Task: estimate the r2SCAN meta-GGA result for La16CoO16Se3S8 (space group Cm) (remark: the magnetic order is undecided).
Answer: net magnetic moment μ 0.0 μ_B/atom

Q: What does r2SCAN meta-GGA give for the (011) surface of BaNi2Al5 (space group Immm) (no spin)?
A: The workfunction is 2.3 eV.